compound  space group  case  theory  result
Lu2S3  C2/c  -  HSE06  theoretical Eg^dir 2.708 eV
CdZn2HgSeTe3  Cm, no. 8  ε_biax = -1% in the (001) plane  HSE06  theoretical Eg^dir 1.125 eV; strain energy per atom 1.038 meV/atom; ⟨σ∥⟩ (tension positive) -0.551 GPa